Within GGA-PBEsol, Mn₃Co₂Ni₇ (space group Pmmm) (-1.5% uniaxial strain along [100]) is found to have a lattice constant a of 3.414 Å, a lattice constant b of 3.524 Å, a lattice constant c of 10.58 Å, a density of 9.053 g/cm³, a mean distance to the nearest neighbour of 2.448 Å and a shortest distance from Co to its first shell of neighbours of 2.439 Å.